Computed values

Mn2 O6 Pb1 Zr1 (R3); PBEsol; volume 11.7 Å³/atom
Cr1 Na2 O3 Rb1 (Pnma); PBE+U; volume 16.2 Å³/atom
Mo3 W1 (P2/m), +1.5% strain applied along the [100] axis; rVV10; volume 16.3 Å³/atom
Sc4AlN5 (Immm); PBEsol; volume 10.7 Å³/atom
Ge3 Si4 (C2/m); PBE; volume 19.9 Å³/atom
Cd4SSeTe2 (Pm), at 0.5 GPa; PBEsol; volume 30.5 Å³/atom
C1 Nb3 P2 (P3̄m1); PBEsol; volume 14.2 Å³/atom
Ag1 Cl6 Cr1 Cs2 (P3̄m1), -2% strain applied along the [112̄0] axis; LDA; volume 25.3 Å³/atom